{"formula": "Sn₄SbAs₃", "sg": "No. 221", "xc": "PET-OMAD-S (machine-learned potential)", "remark": "doubtful: the cell and its end members may not have kept one structure", "energy relative to the composition-weighted average of SnAs and SnSb in their Fm3̄m forms [meV atom⁻¹]": 36.46}